Simulation summary

compound  space group  system  method  remark  result
β-gallium oxide  -  Fe-S pair (Fe_Ga–S_O), minimum-energy configuration at every charge state  DFT-HSE06  the supercell may bias an open shell's anisotropy; not checked against measurements  slope of the formation energy with tensile biaxial strain in the (001) plane (charge -1, Fermi level at the valence band top) -177 meV/%; slope of the formation energy with tensile strain under uniaxial stress along [100] (charge -1, Fermi level at the valence band top) -14 meV/%
monoclinic hafnium oxide  -  Ba-Ta pair (Ba_Hf–Ta_Hf), minimum-energy configuration at every charge state  DFT-r2SCAN  the spin is unsure; the pair may not be bound; the supercell may bias an open shell's anisotropy; not checked against measurements  slope of the formation energy with tensile biaxial strain in the (001) plane (charge -3, Fermi level at the valence band top) -463 meV/%; slope of the formation energy with tensile strain under uniaxial stress along [100] (charge -3, Fermi level at the valence band top) -254 meV/%
hafnium silicate  I4₁/amd  N-P pair (N_O–P_Si), minimum-energy configuration at every charge state  DD-r²SCAN  the supercell may bias an open shell's anisotropy; not checked against measurements  slope of the formation energy with tensile biaxial strain in the (001) plane (charge +1, Fermi level at the valence band top) -40 meV/%; slope of the formation energy with tensile strain under uniaxial stress along [100] (charge +1, Fermi level at the valence band top, minimum over orientations) -36 meV/%; slope of the formation energy with tensile strain under uniaxial stress along [100] (charge +1, Fermi level at the valence band top, maximum over orientations) -2 meV/%
rhombohedral LaAlO3  R-3c  N on O's site next to a vacancy of La, in its lowest form at each charge  DD-r²SCAN  rough, as the host's stress is far from linear; the supercell may bias an open shell's anisotropy; not checked against measurements  slope of the formation energy with tensile biaxial strain in the (001) plane (charge -3, Fermi level at the valence band top) -1 meV/%; slope of the formation energy with tensile strain under uniaxial stress along [100] (charge -3, Fermi level at the valence band top, minimum over orientations) -41 meV/%; slope of the formation energy with tensile strain under uniaxial stress along [100] (charge -3, Fermi level at the valence band top, maximum over orientations) 20 meV/%
monoclinic zirconia  P2₁/c  N-Nb pair (N_O–Nb_Zr), minimum-energy configuration at every charge state  DFT-HSE06  the supercell may bias an open shell's anisotropy; not checked against measurements  slope of the formation energy with tensile biaxial strain in the (001) plane (charge -1, Fermi level at the valence band top) -21 meV/%; slope of the formation energy with tensile strain under uniaxial stress along [100] (charge -1, Fermi level at the valence band top) -29 meV/%